First-principles data

amorphous InGaZnO4 of low density (5.53 g/cm³), Ga atom (with a share of the trapped electrons; neighbours O at 1.87, 1.90 and 1.92 Å; nearest metal In at 2.64 Å; 1.58 Å from the defect) at an O vacancy (charge 0; the missing O was bonded to 1 In and 2 Ga; nearest metals Ga at 1.6 Å, In at 1.7 Å, Ga at 2.5 Å, Zn at 3.0 Å and Ga at 3.5 Å); DFT-r2SCAN (remark: not checked against measurements; a learned potential made the glass; with the core hole its sign may differ); initial-state Ga 1s binding energy relative to the average for gallium in the defect-free film 0.09 eV; Ga 1s binding energy shift in the initial-state approximation, relative to the same atom without the defect 0.23 eV
Ir (iridium) (Fm-3m), (5 5 7) slab, vicinal to (111), no surface reconstruction; r2SCAN+rVV10 on rescaled PBEsol geometries (remark: not checked against measurements); surface energy 3.2 J m-2
OH-terminated amorphous Al2O3 (7.2 groups/nm²) bearing Ru(dmbd)(CO)2* formed from Ru(dmbd)(CO)3 by CO elimination, reaction Ru(dmbd)(CO)2* + H2 → Ru(dmbd)(CO)2(H2) (which leaves the surface), 1.11 nm² slab cell, gas phase at 10 Pa; transition-state theory on ωB97M-V//r2SCAN+rVV10 (remark: not checked against measurements; one patch of a glass that a learned potential made; the slab has a lower form); lg(r_net / s⁻¹) per site, competing pathways excluded, T = 150 °C -3.7; lg(r_net / s⁻¹) per site, competing pathways excluded, T = 250 °C -2.2; lg(r_net / s⁻¹) per site, competing pathways excluded, T = 350 °C -1.2; lg(r_net / s⁻¹) per site, competing pathways excluded, T = 450 °C -0.4
cation–anion codoped Pca2₁ HfO2 (Y on 6.25% of cation sites, F on 3.12% of anion sites), mechanically free, single SQS configuration Hf30Y2O62F2, uniform polarization flip, spacer layers turn polar and polar layers turn into spacers; DFT-r2SCAN (remark: the same calculation in r2SCAN+rVV10 missed its lab check; another path to the same state is lower; real films switch at far lower fields); forward intrinsic coercive field (maximum-slope estimate from the switching path) 18.0 MV/cm; theoretical intrinsic coercivity from the steepest slope of the polarization-reversal path, backward 9.8 MV/cm
gallium zinc oxide (amorphous, 1 Ga per 5 Zn), Zn atom (bonded to 3 O; to 4 O without the defect; 2.69 Å from the defect) at an O vacancy (charge +2; the missing O was bonded to 1 Ga and 3 Zn; nearest metals Zn at 2.3 Å, Zn at 2.4 Å, Ga at 2.7 Å, Zn at 2.7 Å and Zn at 3.2 Å); DFT-r2SCAN (remark: such values missed their lab check; a learned potential made the glass); C_Q(⁶⁷Zn) 51.3 MHz; quadrupolar asymmetry 0.38
(2×1) Si(100) with H on every dimer atom, one each, etch step (*Si)2Si(OH)2 + H2O(g) + H2O(g) → (*Si)Si(OH)3 + *SiH + H2O(g) (H2O breaking the Si-Si back bond, with a second H2O as the proton's relay; once the site has reacted with 1 H2O), 1.18 nm² supercell; RPBE//r2SCAN+rVV10 (remark: r2SCAN+rVV10 missed its lab check on barriers); Ea from the adsorbed state 1.80 eV; ETS − E_separated reactants 1.38 eV; reverse barrier height referenced to the adsorbed products 1.59 eV
β-Si3N4 (P63/m), S on N's site, 2c (on the threefold axis) N site, charge +1, no free-carrier scattering, averaged over directions; PBEsol (partly with r2SCAN force constants) + T-matrix and Boltzmann transport (remark: the same calculation in r2SCAN missed its lab check on dopants that give free carriers; the defect's scattering is probably a little low; this method makes the pure crystal's conductivity far too high; a defect's relative effect may be much too large); defect concentration giving ΔκL/κL,0 = −10% at room temperature 1e+19 cm⁻³; defect concentration giving ΔκL/κL,0 = −50% at room temperature 2e+20 cm⁻³
bare (110) face of RuAl, surface Ru atom (bonded to 6 Al and 4 Ru, and to O of the adsorbate; level with the adsorbate-free surface's top heavy atom) beside intact adsorbed Si(OEt)4, coverage = 1.00/nm2; r2SCAN ΔSCF on r2SCAN+rVV10 geometries (remark: its lab check passed, but had no case like this; at best metastable, as a reacted form is lower); ΔEB(Ru 3d5/2) relative to the substrate line 0.05 eV; ΔBE_initial(Ru 3d5/2) vs. substrate peak 0.14 eV; final-state term of ΔEB(Ru 3d5/2) relative to the substrate peak -0.09 eV
a free-standing (001) film of 8 cation layers cut from antipolar orthorhombic (Pbca) Hf0.5Zr0.5O2, indexed on a 10.0 × 5.2 × 5.1 Å cell, Hf and Zr in alternate planes, bare; r2SCAN+rVV10 (remark: not checked against measurements; the k-mesh can miss a band edge); IP (average of both sides) 7.08 eV; EA (average of both surfaces) 3.09 eV; calculated Eg (counting any surface states) 4.0 eV
B2Ir5Mg2Zn (P4/mbm), crystal structure from r2SCAN; r2SCAN + Boltzmann transport with a constant mean free path (remark: this method missed its lab check; a component's sign depends on the scattering that is assumed; so anisotropic that a polycrystal's value can lie far from the mean); weak-field ordinary Hall coefficient at 295 K with the magnetic field along the a axis 2.38 ×10⁻¹⁰ m³/C; low-field ordinary Hall coeff. (295 K, B ∥ c, n-type negative) -1.61 ×10⁻¹⁰ m³/C; direction-averaged ordinary low-field Hall coefficient RH at 295 K (negative for electrons) 1.05 ×10⁻¹⁰ m³/C
Ru(0001) (clean surface), HfCl4 adsorbed on a full inhibitor layer of isopropanol (bound by iPrOH → C3H7O* + ½ H2; 3.8 per nm²), less one molecule per cell,, surface cell area 1.57 nm²; r2SCAN+rVV10 (remark: the inhibitors move aside, over an unknown barrier); nearest-neighbor distance from the molecule's Cl to surface Ru 2.50 Å; nearest-neighbor distance from the molecule's Hf to surface Ru 2.61 Å; shortest hafnium–oxygen distance, from the molecule to an inhibitor 1.97 Å; z-position of the precursor Hf relative to the top heavy atom of the undisturbed layer -1.3 Å; total Bader charge of the adsorbed molecule -0.27 e
amorphous SiO2 with 4.1 OH/nm², tricarbonyl(2,3-dimethylbutadiene)ruthenium adsorbed on a full inhibitor layer of acetic acid (bound by AcOH + OH* → C2H3O2* + H2O; 3.4 per nm²), less one molecule per cell,, 1.45 nm² slab cell, gas phase at 10 Pa; transition-state theory on r2SCAN+rVV10 (remark: not checked against measurements; one patch of a glass that a learned potential made; the slab has a lower form; with estimated vibrations); lg θeq for molecular adsorption at 250 °C, with no reactions considered -8.3